First-principles data

## BaMn₂As₂ (barium manganese arsenide) [P-3m1], temperature: 300, mass of: Ba, mass: 40.1
Boltzmann equation in r²SCAN, with Ba's mass set to 40.1 results
remark: without scattering by spins
mean lattice thermal conductivity at 300 K by the Boltzmann equation in r2SCAN, with one element's mass changed: 7.07 W/(m K)
lattice thermal conductivity in its best direction at 300 K by the Boltzmann equation in r2SCAN, with one element's mass changed: 7.80 W/(m K)
lattice thermal conductivity in its worst direction at 300 K by the Boltzmann equation in r2SCAN, with one element's mass changed: 5.60 W/(m K)
ratio of the best direction's lattice thermal conductivity to the worst's at 300 K by the Boltzmann equation in r2SCAN, with one element's mass changed: 1.39
mean lattice thermal conductivity with one isotope of each element at 300 K by the Boltzmann equation in r2SCAN, with one element's mass changed: 7.08 W/(m K)
lattice thermal conductivity along a at 300 K by the Boltzmann equation in r2SCAN, with one element's mass changed: 7.80 W/(m K)

## Hf₂La₂O₅S₂ [I4/mmm], temperature: 300, mass of: O, mass: 128.0
Boltzmann equation in r²SCAN, with O's mass set to 128 results
mean lattice thermal conductivity at 300 K by the Boltzmann equation in r2SCAN, with one element's mass changed: 6.08 W/(m K)
lattice thermal conductivity in its best direction at 300 K by the Boltzmann equation in r2SCAN, with one element's mass changed: 7.65 W/(m K)
lattice thermal conductivity in its worst direction at 300 K by the Boltzmann equation in r2SCAN, with one element's mass changed: 2.94 W/(m K)
ratio of the best direction's lattice thermal conductivity to the worst's at 300 K by the Boltzmann equation in r2SCAN, with one element's mass changed: 2.60
mean lattice thermal conductivity with one isotope of each element at 300 K by the Boltzmann equation in r2SCAN, with one element's mass changed: 6.10 W/(m K)
mean width of the phonons, as a share of their frequency, at 300 K by the Boltzmann equation in r2SCAN, with one element's mass changed: 1.29 %

## Sc4SeS5 [C2/m], temperature: 300, mass of: Se, mass: 127.6
Boltzmann equation in r²SCAN, with Se's mass set to 127.6 results
mean lattice thermal conductivity at 300 K by the Boltzmann equation in r2SCAN, with one element's mass changed: 4.79 W/(m K)
lattice thermal conductivity in its best direction at 300 K by the Boltzmann equation in r2SCAN, with one element's mass changed: 7.63 W/(m K)
lattice thermal conductivity in its worst direction at 300 K by the Boltzmann equation in r2SCAN, with one element's mass changed: 2.60 W/(m K)
ratio of the best direction's lattice thermal conductivity to the worst's at 300 K by the Boltzmann equation in r2SCAN, with one element's mass changed: 2.93
mean lattice thermal conductivity with one isotope of each element at 300 K by the Boltzmann equation in r2SCAN, with one element's mass changed: 4.84 W/(m K)
mean width of the phonons, as a share of their frequency, at 300 K by the Boltzmann equation in r2SCAN, with one element's mass changed: 1.50 %

## chalcopyrite ZnSiAs2 [I-42d], temperature: 300, mass of: Zn, mass: 112.4
Boltzmann equation in r²SCAN+rVV10, with Zn's mass set to 112.4 results
mean lattice thermal conductivity at 300 K by the Boltzmann equation in r2SCAN, with one element's mass changed: 14.47 W/(m K)
lattice thermal conductivity in its best direction at 300 K by the Boltzmann equation in r2SCAN, with one element's mass changed: 14.69 W/(m K)
lattice thermal conductivity in its worst direction at 300 K by the Boltzmann equation in r2SCAN, with one element's mass changed: 14.02 W/(m K)
ratio of the best direction's lattice thermal conductivity to the worst's at 300 K by the Boltzmann equation in r2SCAN, with one element's mass changed: 1.05
mean lattice thermal conductivity with one isotope of each element at 300 K by the Boltzmann equation in r2SCAN, with one element's mass changed: 15.14 W/(m K)
mean width of the phonons, as a share of their frequency, at 300 K by the Boltzmann equation in r2SCAN, with one element's mass changed: 0.58 %

## CdIn4P4S [R3m], temperature: 300, grain: 20, mass of: Cd, mass: 65.4
Boltzmann equation in r²SCAN+rVV10, with Cd's mass set to 65.4 results
mean lattice thermal conductivity at 300 K by the Boltzmann equation in r2SCAN, with one element's mass changed: 27.31 W/(m K)
lattice thermal conductivity in its best direction at 300 K by the Boltzmann equation in r2SCAN, with one element's mass changed: 29.26 W/(m K)
lattice thermal conductivity in its worst direction at 300 K by the Boltzmann equation in r2SCAN, with one element's mass changed: 23.41 W/(m K)
ratio of the best direction's lattice thermal conductivity to the worst's at 300 K by the Boltzmann equation in r2SCAN, with one element's mass changed: 1.25
mean lattice thermal conductivity with one isotope of each element at 300 K by the Boltzmann equation in r2SCAN, with one element's mass changed: 27.73 W/(m K)
mean width of the phonons, as a share of their frequency, at 300 K by the Boltzmann equation in r2SCAN, with one element's mass changed: 0.72 %

## Ca₂SeBr₂ [P-3m1], temperature: 300, mass of: Ca, mass: 144.2
Boltzmann equation in r²SCAN+rVV10, with Ca's mass set to 144.2 results
mean lattice thermal conductivity at 300 K by the Boltzmann equation in r2SCAN, with one element's mass changed: 3.02 W/(m K)
lattice thermal conductivity in its best direction at 300 K by the Boltzmann equation in r2SCAN, with one element's mass changed: 4.14 W/(m K)
lattice thermal conductivity in its worst direction at 300 K by the Boltzmann equation in r2SCAN, with one element's mass changed: 0.76 W/(m K)
ratio of the best direction's lattice thermal conductivity to the worst's at 300 K by the Boltzmann equation in r2SCAN, with one element's mass changed: 5.42
mean lattice thermal conductivity with one isotope of each element at 300 K by the Boltzmann equation in r2SCAN, with one element's mass changed: 3.06 W/(m K)
mean width of the phonons, as a share of their frequency, at 300 K by the Boltzmann equation in r2SCAN, with one element's mass changed: 1.44 %

## SnMg₂SiP₄ [I-4], temperature: 300, mass of: P, mass: 74.9
Boltzmann equation in r²SCAN, with P's mass set to 74.9 results
mean lattice thermal conductivity at 300 K by the Boltzmann equation in r2SCAN, with one element's mass changed: 17.49 W/(m K)
lattice thermal conductivity in its best direction at 300 K by the Boltzmann equation in r2SCAN, with one element's mass changed: 17.81 W/(m K)
lattice thermal conductivity in its worst direction at 300 K by the Boltzmann equation in r2SCAN, with one element's mass changed: 17.33 W/(m K)
ratio of the best direction's lattice thermal conductivity to the worst's at 300 K by the Boltzmann equation in r2SCAN, with one element's mass changed: 1.03
mean lattice thermal conductivity with one isotope of each element at 300 K by the Boltzmann equation in r2SCAN, with one element's mass changed: 17.93 W/(m K)
mean width of the phonons, as a share of their frequency, at 300 K by the Boltzmann equation in r2SCAN, with one element's mass changed: 0.50 %

## MnAc₂O₅ [Pnma], temperature: 300, mass of: Mn, mass: 192.2
Boltzmann equation in r²SCAN, with Mn's mass set to 192.2 results
remark: without scattering by spins
mean lattice thermal conductivity at 300 K by the Boltzmann equation in r2SCAN, with one element's mass changed: 1.76 W/(m K)
lattice thermal conductivity in its best direction at 300 K by the Boltzmann equation in r2SCAN, with one element's mass changed: 2.43 W/(m K)
lattice thermal conductivity in its worst direction at 300 K by the Boltzmann equation in r2SCAN, with one element's mass changed: 1.27 W/(m K)
ratio of the best direction's lattice thermal conductivity to the worst's at 300 K by the Boltzmann equation in r2SCAN, with one element's mass changed: 1.91
mean lattice thermal conductivity with one isotope of each element at 300 K by the Boltzmann equation in r2SCAN, with one element's mass changed: 1.76 W/(m K)
lattice thermal conductivity along a at 300 K by the Boltzmann equation in r2SCAN, with one element's mass changed: 1.58 W/(m K)

## CaTiB₂O₆ [R-3], temperature: 300, mass of: Ca, mass: 137.3
Boltzmann equation in r²SCAN, with Ca's mass set to 137.3 results
mean lattice thermal conductivity at 300 K by the Boltzmann equation in r2SCAN, with one element's mass changed: 6.86 W/(m K)
lattice thermal conductivity in its best direction at 300 K by the Boltzmann equation in r2SCAN, with one element's mass changed: 7.78 W/(m K)
lattice thermal conductivity in its worst direction at 300 K by the Boltzmann equation in r2SCAN, with one element's mass changed: 5.03 W/(m K)
ratio of the best direction's lattice thermal conductivity to the worst's at 300 K by the Boltzmann equation in r2SCAN, with one element's mass changed: 1.55
mean lattice thermal conductivity with one isotope of each element at 300 K by the Boltzmann equation in r2SCAN, with one element's mass changed: 7.00 W/(m K)
mean width of the phonons, as a share of their frequency, at 300 K by the Boltzmann equation in r2SCAN, with one element's mass changed: 1.68 %

## Mg₃Te₂Se [Cc], temperature: 300, mass of: Mg, mass: 112.4
Boltzmann equation in r²SCAN+rVV10, with Mg's mass set to 112.4 results
mean lattice thermal conductivity at 300 K by the Boltzmann equation in r2SCAN, with one element's mass changed: 5.81 W/(m K)
lattice thermal conductivity in its best direction at 300 K by the Boltzmann equation in r2SCAN, with one element's mass changed: 6.17 W/(m K)
lattice thermal conductivity in its worst direction at 300 K by the Boltzmann equation in r2SCAN, with one element's mass changed: 5.45 W/(m K)
ratio of the best direction's lattice thermal conductivity to the worst's at 300 K by the Boltzmann equation in r2SCAN, with one element's mass changed: 1.13
mean lattice thermal conductivity with one isotope of each element at 300 K by the Boltzmann equation in r2SCAN, with one element's mass changed: 5.96 W/(m K)
mean width of the phonons, as a share of their frequency, at 300 K by the Boltzmann equation in r2SCAN, with one element's mass changed: 1.24 %

## Al₃ScN₄ [Cm], temperature: 300, mass of: Sc, mass: 88.9
Boltzmann equation in r²SCAN, with Sc's mass set to 88.9 results
mean lattice thermal conductivity at 300 K by the Boltzmann equation in r2SCAN, with one element's mass changed: 69.49 W/(m K)
lattice thermal conductivity in its best direction at 300 K by the Boltzmann equation in r2SCAN, with one element's mass changed: 90.75 W/(m K)
lattice thermal conductivity in its worst direction at 300 K by the Boltzmann equation in r2SCAN, with one element's mass changed: 58.08 W/(m K)
ratio of the best direction's lattice thermal conductivity to the worst's at 300 K by the Boltzmann equation in r2SCAN, with one element's mass changed: 1.56
mean lattice thermal conductivity with one isotope of each element at 300 K by the Boltzmann equation in r2SCAN, with one element's mass changed: 69.52 W/(m K)
mean width of the phonons, as a share of their frequency, at 300 K by the Boltzmann equation in r2SCAN, with one element's mass changed: 0.30 %

## 2H-AgCoO2 [P63/mmc], temperature: 300, mass of: Ag, mass: 59.0
Boltzmann equation in r²SCAN, with Ag's mass set to 59 results
mean lattice thermal conductivity at 300 K by the Boltzmann equation in r2SCAN, with one element's mass changed: 78.15 W/(m K)
lattice thermal conductivity in its best direction at 300 K by the Boltzmann equation in r2SCAN, with one element's mass changed: 93.90 W/(m K)
lattice thermal conductivity in its worst direction at 300 K by the Boltzmann equation in r2SCAN, with one element's mass changed: 46.64 W/(m K)
ratio of the best direction's lattice thermal conductivity to the worst's at 300 K by the Boltzmann equation in r2SCAN, with one element's mass changed: 2.01
mean lattice thermal conductivity with one isotope of each element at 300 K by the Boltzmann equation in r2SCAN, with one element's mass changed: 79.27 W/(m K)
mean width of the phonons, as a share of their frequency, at 300 K by the Boltzmann equation in r2SCAN, with one element's mass changed: 0.43 %

## stannite-type InZn₂CuSe₄, temperature: 300, grain: 20, mass of: In, mass: 65.4
Boltzmann equation in r²SCAN, with In's mass set to 65.4 results
mean lattice thermal conductivity at 300 K by the Boltzmann equation in r2SCAN, with one element's mass changed: 8.38 W/(m K)
lattice thermal conductivity in its best direction at 300 K by the Boltzmann equation in r2SCAN, with one element's mass changed: 8.46 W/(m K)
lattice thermal conductivity in its worst direction at 300 K by the Boltzmann equation in r2SCAN, with one element's mass changed: 8.34 W/(m K)
ratio of the best direction's lattice thermal conductivity to the worst's at 300 K by the Boltzmann equation in r2SCAN, with one element's mass changed: 1.01
mean lattice thermal conductivity with one isotope of each element at 300 K by the Boltzmann equation in r2SCAN, with one element's mass changed: 8.52 W/(m K)
mean width of the phonons, as a share of their frequency, at 300 K by the Boltzmann equation in r2SCAN, with one element's mass changed: 1.59 %

## MgAl₂S₄ (magnesium thioaluminate) [P-3m1], temperature: 300, mass of: Mg, mass: 55.8
Boltzmann equation in r²SCAN+rVV10, with Mg's mass set to 55.8 results
mean lattice thermal conductivity at 300 K by the Boltzmann equation in r2SCAN, with one element's mass changed: 15.13 W/(m K)
lattice thermal conductivity in its best direction at 300 K by the Boltzmann equation in r2SCAN, with one element's mass changed: 21.14 W/(m K)
lattice thermal conductivity in its worst direction at 300 K by the Boltzmann equation in r2SCAN, with one element's mass changed: 3.11 W/(m K)
ratio of the best direction's lattice thermal conductivity to the worst's at 300 K by the Boltzmann equation in r2SCAN, with one element's mass changed: 6.79
mean lattice thermal conductivity with one isotope of each element at 300 K by the Boltzmann equation in r2SCAN, with one element's mass changed: 15.38 W/(m K)
mean width of the phonons, as a share of their frequency, at 300 K by the Boltzmann equation in r2SCAN, with one element's mass changed: 1.13 %

## Ag2MgSiTeS3 [Cm], temperature: 300, mass of: S, mass: 79.0
Boltzmann equation in r²SCAN, with S's mass set to 79 results
mean lattice thermal conductivity at 300 K by the Boltzmann equation in r2SCAN, with one element's mass changed: 0.69 W/(m K)
lattice thermal conductivity in its best direction at 300 K by the Boltzmann equation in r2SCAN, with one element's mass changed: 0.83 W/(m K)
lattice thermal conductivity in its worst direction at 300 K by the Boltzmann equation in r2SCAN, with one element's mass changed: 0.58 W/(m K)
ratio of the best direction's lattice thermal conductivity to the worst's at 300 K by the Boltzmann equation in r2SCAN, with one element's mass changed: 1.44
mean lattice thermal conductivity with one isotope of each element at 300 K by the Boltzmann equation in r2SCAN, with one element's mass changed: 0.71 W/(m K)
mean width of the phonons, as a share of their frequency, at 300 K by the Boltzmann equation in r2SCAN, with one element's mass changed: 6.14 %

## Ta₂Sr₄O₉ [P-3c1], temperature: 300, mass of: Sr, mass: 24.3
Boltzmann equation in r²SCAN, with Sr's mass set to 24.3 results
mean lattice thermal conductivity at 300 K by the Boltzmann equation in r2SCAN, with one element's mass changed: 2.71 W/(m K)
lattice thermal conductivity in its best direction at 300 K by the Boltzmann equation in r2SCAN, with one element's mass changed: 2.89 W/(m K)
lattice thermal conductivity in its worst direction at 300 K by the Boltzmann equation in r2SCAN, with one element's mass changed: 2.61 W/(m K)
ratio of the best direction's lattice thermal conductivity to the worst's at 300 K by the Boltzmann equation in r2SCAN, with one element's mass changed: 1.11
mean lattice thermal conductivity with one isotope of each element at 300 K by the Boltzmann equation in r2SCAN, with one element's mass changed: 2.74 W/(m K)
mean width of the phonons, as a share of their frequency, at 300 K by the Boltzmann equation in r2SCAN, with one element's mass changed: 3.51 %